Calculated properties

With DFT-PBE, we obtain for a (010)-oriented ordered AlP0.5As0.5 surface in Cm, #8 (slab thickness = 4.0 Å) a mean NN distance of 2.343 Å, a slab thickness d between the centres of the outermost atoms of 2.650 Å and a shortest nearest-neighbor distance of 2.306 Å.